Task: estimate the HSE06 result for substitutional O at the C site near the interface between SiO2 and the polar faces of 4H-SiC (0.1 Å deep in a-SiO2 on C-face 4H-SiC (000-1), interface 2, 4 Si neighbours) (remark: one site in one model).
Answer: spin-only total magnetic moment of the supercell, charge state 0 0.00 μB, nearest-neighbour distance of the O atom (O–Si), q = 0 1.624 Å and IAO partial charge on O (charge state 0) -0.91 e